Simulation summary

Calculations on CaMgMn2Bi4 [Pmm2] with GGA-PBEsol yield a lattice parameter a of 4.432 Å, a b-axis lattice constant of 4.435 Å, a unit-cell parameter c of 10.15 Å, a ρ_calc of 8.411 g/cm3, an average nearest-neighbor distance ⟨d_NN⟩ of 2.981 Å and a smallest first-neighbour distance of magnesium of 3.196 Å.